Task: estimate the r²SCAN-L result for half-Heusler yttrium platinum antimonide (element: Y).
Answer: mean shielding of ⁸⁹Y 1288 ppm and spread of ⁸⁹Y's shielding between its sites 0 ppm